Computed values

Compound  Theory  Remark  per-path rate constant for hopping in the lowest-barrier direction at 400 °C [s⁻¹]
isolated Al adatom on clean Ta-terminated θ-TaN(0001)  transition-state theory on rev-vdW-DF2  the same calculation in r2SCAN+rVV10 missed its lab check on barriers; only a scale, as the barrier is under 3 kT  1.8e+11